Computed values

Crystal	Symmetry	System	Functional	Remark	Result
tetragonal WFe₅Al₄(101) slab	P4/mmm, tetragonal	11.3 Å film	r2SCAN	-	N(E) within ~0.2 eV of EF 0.609 states/eV per atom; spin polarization P close to the Fermi level 3.90 %; largest single-site spin moment (m_max) 3.053 μB
orthorhombic CsGaH₄(100) slab	Pnma, orthorhombic	14.8 Å film	vdW-DF-cx	doubtful: the cells may differ in a second way, such as a distortion that only some of them made, so their differences needn't come from the stated change	calculated electronic band gap 4.95 eV